DFT results

F at the Σ19 (116)[1-10] symmetric tilt grain boundary in bcc Mo, one solute atom per 0.61 nm² by RPBE (remark: the same calculation in r2SCAN missed its lab check) -> impurity segregation energy from substitutional solution in bulk molybdenum, energetically most favourable site (negative if bound) -2.90 eV